Q: What does DFT (PBEsol) give for Nb₆Co₇ (No. 166) (on the lattice of Nb6Pd7)?
A: The net magnetic moment μ is 0.16 Bohr magnetons per atom.

Task: estimate the rVV10 result for CH₄N₂Se (No. 113) (+3% biaxial strain in the (001) plane) (remark: doubtful).
Answer: m_h* (harmonic average over directions) 2.239 m_0

Task: estimate the r2SCAN meta-GGA result for Ba₂TaO₄ (No. 139) (-1.6% uniaxial strain along [001]).
Answer: lattice constant a 4.111 Å, unit-cell parameter c 13.16 Å, theoretical density 7.756 g/cc, average nearest-neighbor distance ⟨d_NN⟩ 2.198 Å, smallest first-neighbour distance of tantalum 2.008 Å and largest Ta–ligand distance in the first coordination shell 2.055 Å

Task: estimate the HSE06 hybrid DFT result for Co₆LiZnGa₄ (No. 139) (+1% biaxial strain in the (100) plane, other dimensions held).
Answer: computed energy gap 0.00 eV